Simulation summary

| crystal | space group | method | formation enthalpy [eV/atom] |
|---|---|---|---|
| Be₄SeS₃ | P-43m | BLYP | -1.1 |